Computed values

Crystal	Symmetry	Functional	Result
Y3Mg3Zn2Al	P-62m	r²SCAN	interband part of Im ε(ω) at a photon energy of 0.5 eV 68; interband part of Im ε(ω) at a photon energy of 0.75 eV 31; interband part of Im ε(ω) at a photon energy of 1 eV 30; interband part of Im ε(ω) at a photon energy of 1.25 eV 36; interband part of Im ε(ω) at a photon energy of 1.5 eV 28; interband part of Im ε(ω) at a photon energy of 2 eV 23
W2AlSi3	P4mm	r²SCAN	interband part of Im ε(ω) at a photon energy of 3 eV 17; interband part of Im ε(ω) at a photon energy of 5 eV 25
Li8PbSn2	R-3m	r²SCAN	interband part of Im ε(ω) at a photon energy of 0.5 eV 35; interband part of Im ε(ω) at a photon energy of 0.75 eV 15; interband part of Im ε(ω) at a photon energy of 1 eV 21; interband part of Im ε(ω) at a photon energy of 1.25 eV 10; interband part of Im ε(ω) at a photon energy of 1.5 eV 9.3; interband part of Im ε(ω) at a photon energy of 2 eV 11
Mg6RhPd2	P-3m1	r²SCAN	interband part of Im ε(ω) at a photon energy of 0.5 eV 101; interband part of Im ε(ω) at a photon energy of 0.75 eV 58; interband part of Im ε(ω) at a photon energy of 1 eV 32; interband part of Im ε(ω) at a photon energy of 1.25 eV 17; interband part of Im ε(ω) at a photon energy of 1.5 eV 13; interband part of Im ε(ω) at a photon energy of 2 eV 12
Nb2CS2	R-3m	r²SCAN+rVV10	interband part of Im ε(ω) at a photon energy of 3 eV 13; interband part of Im ε(ω) at a photon energy of 5 eV 12
BaAu4Ga	C2/m	r²SCAN	interband part of Im ε(ω) at a photon energy of 0.5 eV 82; interband part of Im ε(ω) at a photon energy of 0.75 eV 59; interband part of Im ε(ω) at a photon energy of 1 eV 40; interband part of Im ε(ω) at a photon energy of 1.25 eV 31; interband part of Im ε(ω) at a photon energy of 1.5 eV 27; interband part of Im ε(ω) at a photon energy of 2 eV 15
Co3GeSi2	P6/mmm	r²SCAN	interband part of Im ε(ω) at a photon energy of 3 eV 8.0; interband part of Im ε(ω) at a photon energy of 5 eV 10
Sr5Ir6O18	Im-3	r²SCAN	interband part of Im ε(ω) at a photon energy of 3 eV 5.3; interband part of Im ε(ω) at a photon energy of 5 eV 4.0
Y5Ru4Pd	P4/mmm	r²SCAN	interband part of Im ε(ω) at a photon energy of 0.5 eV 46; interband part of Im ε(ω) at a photon energy of 0.75 eV 24; interband part of Im ε(ω) at a photon energy of 1 eV 21; interband part of Im ε(ω) at a photon energy of 1.25 eV 18; interband part of Im ε(ω) at a photon energy of 1.5 eV 15; interband part of Im ε(ω) at a photon energy of 2 eV 11
Chevrel-phase SrMo6Se8	-	r²SCAN	interband part of Im ε(ω) at a photon energy of 0.5 eV 6.4; interband part of Im ε(ω) at a photon energy of 0.75 eV 9.1; interband part of Im ε(ω) at a photon energy of 1 eV 5.3; interband part of Im ε(ω) at a photon energy of 1.25 eV 2.9; interband part of Im ε(ω) at a photon energy of 1.5 eV 2.4; interband part of Im ε(ω) at a photon energy of 2 eV 4.7
Sr2Au2Al	C2/c	r²SCAN	interband part of Im ε(ω) at a photon energy of 0.5 eV 93; interband part of Im ε(ω) at a photon energy of 0.75 eV 49; interband part of Im ε(ω) at a photon energy of 1 eV 34; interband part of Im ε(ω) at a photon energy of 1.25 eV 24; interband part of Im ε(ω) at a photon energy of 1.5 eV 19; interband part of Im ε(ω) at a photon energy of 2 eV 11
Y6In5Al	Cmmm	r²SCAN	interband part of Im ε(ω) at a photon energy of 3 eV 12; interband part of Im ε(ω) at a photon energy of 5 eV 5.3
TaNbMn	I4mm	r²SCAN	interband part of Im ε(ω) at a photon energy of 3 eV 24; interband part of Im ε(ω) at a photon energy of 5 eV 16
BaAg9In2	R-3m	r²SCAN	interband part of Im ε(ω) at a photon energy of 0.5 eV 134; interband part of Im ε(ω) at a photon energy of 0.75 eV 80; interband part of Im ε(ω) at a photon energy of 1 eV 46; interband part of Im ε(ω) at a photon energy of 1.25 eV 31; interband part of Im ε(ω) at a photon energy of 1.5 eV 20; interband part of Im ε(ω) at a photon energy of 2 eV 9.4
CaMgNi2In4	Amm2	r²SCAN	interband part of Im ε(ω) at a photon energy of 3 eV 15; interband part of Im ε(ω) at a photon energy of 5 eV 5.6
Zr2NiPdAu2In2	P-4m2	r²SCAN	interband part of Im ε(ω) at a photon energy of 0.5 eV 21; interband part of Im ε(ω) at a photon energy of 0.75 eV 29; interband part of Im ε(ω) at a photon energy of 1 eV 27; interband part of Im ε(ω) at a photon energy of 1.25 eV 22; interband part of Im ε(ω) at a photon energy of 1.5 eV 18; interband part of Im ε(ω) at a photon energy of 2 eV 13
MgIrGa	P-6m2	r²SCAN	interband part of Im ε(ω) at a photon energy of 0.5 eV 0.72; interband part of Im ε(ω) at a photon energy of 0.75 eV 0.36; interband part of Im ε(ω) at a photon energy of 1 eV 1.9; interband part of Im ε(ω) at a photon energy of 1.25 eV 14; interband part of Im ε(ω) at a photon energy of 1.5 eV 17; interband part of Im ε(ω) at a photon energy of 2 eV 14
MgHfRhIr	F-43m	r²SCAN	interband part of Im ε(ω) at a photon energy of 3 eV 8.3; interband part of Im ε(ω) at a photon energy of 5 eV 12
Ag2Zn5Ga5	C2/m	r²SCAN	interband part of Im ε(ω) at a photon energy of 0.5 eV 165; interband part of Im ε(ω) at a photon energy of 0.75 eV 103; interband part of Im ε(ω) at a photon energy of 1 eV 64; interband part of Im ε(ω) at a photon energy of 1.25 eV 55; interband part of Im ε(ω) at a photon energy of 1.5 eV 48; interband part of Im ε(ω) at a photon energy of 2 eV 26
CaHfZrIr2	I-4m2	r²SCAN	interband part of Im ε(ω) at a photon energy of 0.5 eV 50; interband part of Im ε(ω) at a photon energy of 0.75 eV 22; interband part of Im ε(ω) at a photon energy of 1 eV 18; interband part of Im ε(ω) at a photon energy of 1.25 eV 13; interband part of Im ε(ω) at a photon energy of 1.5 eV 14; interband part of Im ε(ω) at a photon energy of 2 eV 13
Sc6RuZn5	Cmmm	r²SCAN	interband part of Im ε(ω) at a photon energy of 0.5 eV 55; interband part of Im ε(ω) at a photon energy of 0.75 eV 21; interband part of Im ε(ω) at a photon energy of 1 eV 11; interband part of Im ε(ω) at a photon energy of 1.25 eV 12; interband part of Im ε(ω) at a photon energy of 1.5 eV 15; interband part of Im ε(ω) at a photon energy of 2 eV 17
Er5Mg24	I-43m	r²SCAN	interband part of Im ε(ω) at a photon energy of 0.5 eV 136; interband part of Im ε(ω) at a photon energy of 0.75 eV 82; interband part of Im ε(ω) at a photon energy of 1 eV 42; interband part of Im ε(ω) at a photon energy of 1.25 eV 34; interband part of Im ε(ω) at a photon energy of 1.5 eV 28; interband part of Im ε(ω) at a photon energy of 2 eV 15
HfRhAu2	Cmcm	r²SCAN	interband part of Im ε(ω) at a photon energy of 0.5 eV 25; interband part of Im ε(ω) at a photon energy of 0.75 eV 25; interband part of Im ε(ω) at a photon energy of 1 eV 28; interband part of Im ε(ω) at a photon energy of 1.25 eV 27; interband part of Im ε(ω) at a photon energy of 1.5 eV 26; interband part of Im ε(ω) at a photon energy of 2 eV 24
Ta2NbC2	C2/c	r²SCAN	interband part of Im ε(ω) at a photon energy of 0.5 eV 32; interband part of Im ε(ω) at a photon energy of 0.75 eV 26; interband part of Im ε(ω) at a photon energy of 1 eV 22; interband part of Im ε(ω) at a photon energy of 1.25 eV 21; interband part of Im ε(ω) at a photon energy of 1.5 eV 23; interband part of Im ε(ω) at a photon energy of 2 eV 22